Simulation summary

The band of the antisymmetric deformation of GeH3 bonded to Si (mixed with the antisymmetric deformation of GeH3 bonded to Ge; 2 modes per cell) at the reacting site after the step Ge2H6(g) → GeH3* + GeH3* (at the two atoms of one dimer (bare Si and bare Ge)) on otherwise H-covered Si(001)-2×1 (2.4 nm² cell) was studied in r2SCAN+rVV10 (remark: not checked against measurements; the product may have lower forms), where its infrared intensity (per cell, field normal to the surface) equals 2.0 km/mol.
The band of the rock of NH2 bonded to Si (one mode per cell) at the reacting site after the step N-H* + SiMe3Cl → N-SiMe3* + HCl on β-Si3N4(0001) with 6.0 NH2 and 6.0 NH per nm² (1.5 nm² cell) was studied in rev-vdW-DF2 (remark: not checked against measurements; the product may have lower forms), where its infrared intensity (per cell, field normal to the surface) equals 3.9 km/mol.
The band of the C-C stretch of CH3 bonded to C (one mode per cell) at the reacting site after the step O-MoCl4* + AlEt3 → O-MoEtCl3* + AlEt2Cl (earlier: MoCl5 binds at O-H and loses Cl as HCl) on α-cristobalite SiO2(101) surface with 4.9 single silanol groups per nm² (computational cell 1.6 nm² in area) was studied in DFT (PBEsol) (remark: not checked against measurements; another conformer than in r2SCAN+rVV10; the product may have lower forms), where its infrared intensity (per cell, field normal to the surface) equals 4.3 km/mol.
Within DFT (PBEsol), the band of the Si-H stretch of SiH bonded to two Ge and Si (one mode per cell) at the reacting site after the step PH3(g) → PH2* + H* (at the two atoms of one dimer (bare Si and bare Si)) on bare Si0.25Ge0.75(001)-2×1 (computational cell 2.5 nm² in area) (remark: not checked against measurements; the product may have lower forms) is found to have an infrared intensity (per cell, field normal to the surface) of 10 km/mol.